## glassy Al-Hf-La-O (cation ratio Al:Hf:La = 67:17:16)
r2SCAN+rVV10 results
remark: a learned potential made the glass
density: 5.00 g/cc

## amorphous Mo75Au20W5
r2SCAN results
remark: a learned potential made the glass
density: 12.122 g/cc
average CN: 12.424
average bond length d_avg: 2.872 Å
formation energy: 0.333 eV atom⁻¹

## glassy Al-Hf-Lu-O (cation ratio Al:Hf:Lu = 74:16:10)
r2SCAN+rVV10 results
remark: a learned potential made the glass
density: 5.12 g/cc

## glassy Sn-W-Ga-O (cation ratio Sn:W:Ga = 79:13:8)
r2SCAN+rVV10 results
remark: a learned potential made the glass
density: 6.400 g/cc
Young's modulus of elasticity: 105.478 GPa
average number of nearest neighbors per cation: 5.644
average bond length d_avg: 2.028 Å
formation energy: -1.816 eV atom⁻¹

## glassy Hf-La-Si-O (cation ratio Hf:La:Si = 38:33:29)
r2SCAN+rVV10 results
remark: a learned potential made the glass
density: 6.29 g/cc

## glassy Hf2Si2N2O5
r2SCAN+rVV10 results
remark: a learned potential made the glass
density: 6.16 g/cc

## glassy Si23.6Al15.7O40.7N20
r2SCAN+rVV10 results
remark: a learned potential made the glass
density: 2.853 g/cc
Young's modulus of elasticity: 151.366 GPa
average number of nearest neighbors per cation: 4.055
average bond length d_avg: 1.732 Å
formation energy: -2.342 eV atom⁻¹

## glassy IGZO (In:Zn:Ga = 58:24:18)
r2SCAN+rVV10 results
remark: a learned potential made the glass
density: 6.341 g/cc
Young's modulus of elasticity: 104.406 GPa
average number of nearest neighbors per cation: 5.048
average bond length d_avg: 2.075 Å
formation energy: -1.774 eV atom⁻¹